First-principles data

At the ωB97M-V/SMD//B3LYP-D4 level, the first transition state in the aqueous cleavage of the Si-B bond of SiF3-BH3⁻ (a cluster model of boron-doped silicon) by water (3 further explicit waters, in pure water, associative path; at this point: Si-O forms and 2 H transfers) shows a Si-B Wiberg bond order (bond to the leaving group) of 0.94, an IAO charge on the central Si atom of 1.69 e, an intrinsic atomic orbital (IAO) charge of the departing boron of -0.84 e and a Wiberg bond index (WBI) for the incipient Si–O bond of 0.51.